Calculated properties

When HfSiGe2O8 (No. 47) is calculated with GW (G₀W₀@PBEsol), the calculated E_gap is 3.54 eV.
We ran r2SCAN on TaAsO (P21/c) and found that its average DOS within approximately ±0.4 eV of the Fermi level is 0.332 states/eV per atom.
We ran HSE06 on ordered Ba0.5Sr1.5PtI (No. 6) and found that its calculated E_gap is 0.00 eV.
When VMoSSe3 (P3m1) is calculated with rev-vdW-DF2, the mean atomic volume is 19.6 Å³ per atom.
When LaCo3Pd2 (Cmmm) is calculated with LDA, the average DOS within approximately ±0.2 eV of the Fermi level is 1.173 states/eV per atom, the degree of spin polarisation around EF is -67.41 % and the highest spin magnetic moment among all atomic sites is 1.527 μ_B.
When ordered Sr2Ge0.5Sn0.5 (No. 166) is calculated with LDA (VWN), the calculated min. direct gap is 0.367 eV.
When CsIrS2 (P-3m1) is calculated with r2SCAN+SOC, the mean atomic volume is 22.8 Å³ per atom.
We ran r2SCAN on stannite-type copper cadmium tin sulfide (under uniaxial strain of +3.6% in the [100] direction) and found that its strain energy per atom is 3.714 meV atom⁻¹ and its uniaxial tensile stress (negative in compression) is 1.643 GPa.
When half-Heusler SnRhTa ((001) biaxial strain, ε = +1.5%) is calculated with r2SCAN, the mean atomic volume is 19.8 Å³ per atom.
When ScHfP2 (P4/mmm) is calculated with SevenNet-0 (machine-learned potential), the mean atomic volume is 18.3 Å³ per atom.
We ran PBEsol on CdBaH2O2At2 (No. 8) and found that its bulk modulus B0 is 21 GPa.
When Ga4N3As (No. 156) is calculated with HSE06, the average DOS within approximately ±0.2 eV of the Fermi level is 0.061 states/eV per atom.